| Crystal | Space group | Case | Theory | Remark | Result |
|---|---|---|---|---|---|
| tetragonal intermetallic Ca8PbBi5 | I-4 | - | r2SCAN+rVV10 | - | ρ_calc 5.86 g/cm³; decomposition energy (negative if stable) 35 meV atom⁻¹; energy of cohesion 3.36 eV/atom |
| NiZnAl4 | I41/amd | (112) surface, no spin | r2SCAN | - | surface formation energy 1.33 J/m² |
| monoclinic MgHg2Te3 (magnesium mercury telluride) | Cc | temperature: 300, mass of: Mg, mass: 200.6 | Boltzmann equation in r2SCAN, with Mg's mass set to 200.6 | - | directionally averaged κ_L at 300 K from the r2SCAN phonon BTE with one element's mass altered 0.74 W m⁻¹ K⁻¹; lattice thermal conductivity along the most conductive direction at 300 K (BTE, r2SCAN, atomic mass of one element changed) 0.79 W m⁻¹ K⁻¹; lowest directional κ_L at 300 K (r2SCAN, phonon BTE, mass of one element altered) 0.71 W m⁻¹ K⁻¹; ratio of κ_ph along the most conductive direction to that along the least conductive at 300 K with one element assigned a different mass (Boltzmann transport, r²SCAN meta-GGA) 1.11; r2SCAN BTE isotope-pure κ_ph at T = 300 K, averaged over directions, with one element assigned a different mass 0.74 W m⁻¹ K⁻¹; mean relative phonon linewidth at 300 K (BTE, r2SCAN, one element's mass changed) 5.30 % |
| triclinic Ag11V6O26 (silver vanadium oxide) | P-1 | - | r2SCAN+U | - | ρ_calc 5.32 g/cm³; decomposition energy (negative if stable) 41 meV atom⁻¹ |
| orthorhombic intermetallic GdAu | Cmcm | (111) surface plane | r2SCAN | - | surface formation energy 0.99 J/m² |
| YMg12 | I4/mmm | - | r2SCAN | - | net magnetization 0.00 μ_B/atom |
| hexagonal intermetallic Y8Sc7Ga | P-6m2 | - | r2SCAN | - | E_form 0.03 eV/atom |
| tetragonal Ni18MnO20 (nickel manganese oxide) | I4/mmm | - | r2SCAN+U | without scattering by spins | directionally averaged isotopically pure lattice thermal conductivity κ_lat at 300 K from the Boltzmann transport equation with r²SCAN+U 18.97 W m⁻¹ K⁻¹ |
| Mg2ZnTe3 | Cmc21 | - | r2SCAN | - | bulk modulus K 41 GPa |
| CuHg2AlTe4 | I-4 | temperature: 300 | r2SCAN+rVV10 | - | largest principal value of the r2SCAN BTE lattice thermal conductivity tensor at 300 K 1.28 W m⁻¹ K⁻¹; Tr(κ_L)/3 of the isotopically pure material at 300 K (BTE, r2SCAN functional) 1.19 W m⁻¹ K⁻¹; relative weight of four-phonon processes in the scattering of heat-conducting phonons at 300 K (r2SCAN Boltzmann transport) 29.0 %; Λ_50 at 300 K (phonon BTE, r2SCAN) 101.7 nm; κ_L along a at 300 K (BTE, r2SCAN) 1.13 W m⁻¹ K⁻¹; BTE-calculated b-direction phonon thermal conductivity κ_ph at 300 K in r2SCAN 1.13 W m⁻¹ K⁻¹ |
| HgCd2Te3 | Cc | - | r2SCAN | - | ε_inf 9.34; lowest optical phonon frequency ω_opt(Γ) 22 cm-1; highest phonon frequency 157 cm-1 |
| monoclinic Be1 Ge2 N4 Zn1 | Pc | - | HSE06 | - | calculated minimum direct band gap 3.99 eV |
| Ra8In8O19 | Cm | - | r2SCAN | - | calculated VBM–CBM gap 1.45 eV |
| CoTi2O5 | Cmcm | - | Meep, on r2SCAN+U with the gap of HSE06 | - | extinction ratio of the wire grid at 193 nm 41.8 dB; wire-grid polarizer transmittance at 193 nm 27 % |
| orthorhombic intermetallic SmMg2Ga4 | Immm | - | r2SCAN | - | ρ_calc 5.46 g/cm³; decomposition energy (negative if stable) 4 meV atom⁻¹; Fermi-level density of states 0.33 per eV per atom |
| thorium brannerite (ThTi2O6) | - | - | Boltzmann equation in r2SCAN | - | off-diagonal share of the lattice thermal conductivity at 300 K from r2SCAN Boltzmann transport 13.84 %; max/min LTC anisotropy at 300 K (DFT-r2SCAN + BTE) 1.79; smallest principal value of the lattice thermal conductivity tensor at 300 K from the Boltzmann transport equation with r²SCAN 2.95 W m⁻¹ K⁻¹; average phonon broadening relative to mode frequency at 300 K from the BTE with the r2SCAN functional 6.19 %; lattice thermal conductivity (κ_xx + κ_yy + κ_zz)/3 at 300 K in r2SCAN 3.99 W m⁻¹ K⁻¹ |
| B20 cobalt monosilicide | P213 | - | G0W0 from r2SCAN | - | hot-electron lifetime at 2 eV (G0W0) 7.5 fs; electron IMFP at 2 eV (G0W0) 2.5 nm; electron IMFP at 5 eV (G0W0) 2.1 nm; quasihole lifetime at 2 eV from one-shot GW 3.6 fs; hot-hole inelastic mean free path λ_h at 2 eV from one-shot GW 0.5 nm |
| tetragonal Zr3Si2 (zirconium silicide) | P4/mbm | (111) surface plane | r2SCAN | - | surface formation energy 2.06 J/m² |
| wurtzite-stannite Li2CdGeS4 | - | - | TASK | - | calculated E_g^dir − E_g (TASK) 0.00 eV |
| CuInTeS | Cc | - | r2SCANh | - | net magnetization 0.00 μ_B/atom |
| A15 Mo3Sn | Pm-3n | - | r2SCAN | - | volume 16.5 Å3/atom |
| tetragonal intermetallic PrThPd6 | P4/mmm | - | r2SCAN | - | energy width ΔE of the transparent range above the lowest plasmon resonance 0.46 eV; bandwidth of hyperbolic dispersion 0.00 eV; chroma C* 1; lightness index L* 77; a* 0.00; colour coordinate b* -1 |
| TlLa4Se3 | I4/mmm | - | PBEsol | - | bulk modulus K 67 GPa |
| rock-salt LiCl | Fm-3m | - | r2SCAN | - | net magnetization 0.00 μ_B/atom |